crystal & symmetry & case & theory & remark & vibrational frequency in the harmonic approximation [cm^-1] \\
\hline
otherwise H-covered Si(001)-2×1, with its top layer of Ge & - & band of the twist of BH2 bonded to two Ge (mixed with the wag of H bonded to B and Ge; one mode per cell) at the reacting site after the step B2H6(g) → BH3* + BH3(g) (at the two atoms of one dimer (bare Ge and bare Ge)), 2.4 nm² cell & rev-vdW-DF2 & the product may have lower forms & 924 \\
alpha-quartz SiO2 & P3221 & F on O's site next to Sn on Si's site, charge +1, C1 symmetry, local vibrational mode: the only one, mainly a stretch of Si-F, in a phonon gap & HSE06 at r²SCAN's lattice & its lab check passed, but had no case like this; may lie within the host's longitudinal optical band & 918 \\